DFT results

YCu8 (0001) (R-3m) was studied in PET-MAD, on structures that it relaxed and DFT didn't (remark: on the first side of (0001), next to Cu), where its barrier to splitting gaseous H2 by a learned potential, which relaxed the structures equals 0.31 eV, its barrier to splitting adsorbed H2 by a learned potential, which relaxed the structures equals 0.36 eV, its transition-state energy for splitting H2 by a learned potential, which relaxed the structures equals 0.31 eV and its energy of H2's fragments side by side by a learned potential, which relaxed the structures equals -0.71 eV.
Within r²SCAN+rVV10, MgSe (Pnma) (no spin) is found to have a formation energy of -1.4 eV/atom. When MgSe (phase not stated) is measured, the formation enthalpy is -65.2 kcal/mol (298 K).
Within r²SCAN, AgZn2GaSe4 (101) (I-42m) is found to have a surface energy of 0.5 J/m2.
Within r²SCAN, a neutral nitrogen vacancy in Al7C3N3 (P6_3mc) (N-rich) is found to have a formation energy of 5.2 eV.
V2Fe3Co4Pd9 (P4/mmm) was studied in r²SCAN, where its formation energy equals -0.1 eV/atom.
LaCu4Ag (111) (F-43m) (another cut) was studied in r²SCAN, where its surface energy equals 1.3 J/m2.
Pd5RhTe4 (C2) was studied in GGA-PBEsol, where its bulk modulus equals 103 GPa.
In8Al4SbAs11 (Pm) was studied in DD-RSH-CAM with spin-orbit coupling, where its theoretical band gap equals 1.1 eV.
CsAlTaSi2N5 (0001) (P3) was studied in r²SCAN+rVV10 (remark: perhaps lowered by a distortion), where its surface energy equals 0.1 J/m2.
Within r²SCAN, Fe9Ga (P4/m) is found to have a largest atomic moment of 2.83 μB, a magnetisation of 2.28 T, a size of the spin polarisation at Fermi level of 46 % and a lead of parallel spins over the best other order of 72 meV per magnetic atom.
Sc3C2 (P3m1) was studied in r²SCAN, where its volume equals 16 Å³/atom.
Nb4SiSeS3 (I4/mcm) was studied in r²SCAN, where its volume equals 33 Å³/atom.
Mg11As4Se5 (I-4m2) was studied in HSE, where its theoretical least direct gap equals 2.20 eV and its theoretical band gap with spin-orbit coupling equals 2.15 eV.
Na3AuO2 (Ibam) was studied in r²SCAN, where its bulk modulus equals 59 GPa.
Mo3O8(NO3)2 (Imm2) was studied in rev-vdW-DF2, where its magnetic moment equals 0.0 μB/atom.
Within r²SCAN, PtHg (201) (P4/mmm) is found to have a work function of 4.4 eV.